DFT results

## Al4WTi (Amm2)
GGA-PBEsol results
formation energy: -0.21 eV per atom

## PdNi2Co3Fe3 (P31m)
MACE-MPA-0 (machine-learned potential) results
bulk modulus: 166 GPa

## MgZnO2 (P-6m2), (11-20) surface, 8.8 Å film
MACE-MPA-0 (machine-learned potential) results
surface energy: 1.03 J/m²

## Al2SeS, iodine on the selenium site (I_Se) in a sheet, 1 in 9
GGA-PBE results
remark: doubtful
work function: 4.35 eV

## hexagonal ZnTe (P63mc), (11-20) surface, 6.4 Å film
PBE+D3(BJ) results
electron affinity: 3.25 eV
expt.: ZnTe (F-43m): electron affinity = 3.5 eV (approximate value)

## 2H-SiC (P63mc), (10-10) surface, 5.4 Å film, hydrogen-capped
GGA-PBE results
ionization energy: 5.06 eV

## SnGeSeTe (Pmc21), sheet, 3 layers
r²SCAN results
remark: doubtful
ionization energy: 4.29 eV

## Ta3TiC3 (R3m), niobium on the tantalum site (Nb_Ta) (site 1 of 3), 1 in 12
DFT-LDA results
substitution energy: 0.08 eV

## GeSi2N4 (R3m), neutral silicon monovacancy (V_Si) (4-fold site), 28-atom cell
GGA-PBE results
remark: doubtful
net spin moment of the cell: 0.228 μB
largest spin moment on one atom: 0.050 μB

## PbSiGe2 (R3m), (11-20) surface, 8.5 Å film
DFT-LDA results
remark: doubtful
work function: 4.73 eV

## Mg4SiGe (R-3m), (11-20) surface, 6.7 Å film
HSE results
remark: doubtful: the step to a band edge, which was taken from another method's bands, may not hold here
calculated band gap: 0.00 eV

## W2CaBaO8 (I-4), yttrium on the calcium site (Y_Ca), 1 in 4
r²SCAN results
lattice constant a: 5.443 Å
lattice constant c: 11.97 Å
mean distance from the doped site to its 8 nearest neighbours: 2.434 Å
change in volume per atom: -1.194 %

## Ta3B4 (Immm), (010) surface, 8.2 Å film
r²SCAN results
remark: doubtful: it includes the strain energy of another functional's geometry
surface energy: 3.85 J/m²

## Al
GGA-PBEsol results
density of states within about 0.4 eV of the Fermi level: 0.418 states/eV per atom

## anatase (TiO2), (100) surface, 3.8 Å film
GGA-PBEsol results
calculated smallest direct gap: 3.078 eV
expt.: bulk TiO2 (anatase, I41/amd): smallest direct gap = 3.5 eV

## Mo3WSe3S3Te2 (Pm), neutral tellurium monovacancy (V_Te) (next to 1 Mo and 2 W), 24-atom cell, from the pure elements
MACE-MPA-0+D3(BJ) (machine-learned potential) results
formation energy: 2.09 eV